substrate-free HfO₂ film with a thickness of 8 cation layers, cut parallel to the (100) plane of the polar Pca21 crystal, polar axis c, with 2 H2O taken up on each face per 25 Å² cell
functional: r2SCAN+rVV10
remark: not checked against measurements
mean Bader charge of the cations in cation layer 1, counted inward from the surface and averaged over the two faces: 2.65 e
mean Bader charge of the cations in cation layer 2, counted inward from the surface and averaged over the two faces: 2.66 e
mean Bader charge of the cations in cation layer 3, counted inward from the surface and averaged over the two faces: 2.66 e
mean Bader charge of the cations in cation layer 4, counted inward from the surface and averaged over the two faces: 2.66 e